DFT results

At the SevenNet-0 (machine-learned potential) level, Mg₄CdZnO₆ [P-3m1] (+1% uniaxial strain along [11-20]) shows a volume of 10.4 Å3/atom.
At the DFT (PBEsol) level, Nb₃V₃S₈ [Pm] (-1.2% biaxial strain in the (100) plane) shows a volume of 17.2 Å3/atom.